Simulation summary

With r2SCAN+D3(BJ), we obtain for CaCdSn₄Cu₂O₈ in No. 107 (remark: doubtful: the cell and its end members may not have kept one structure) an energy of mixing from CaSn2CuO4 and CdSn2CuO4 in the P4mm structure of -0.202 meV/atom.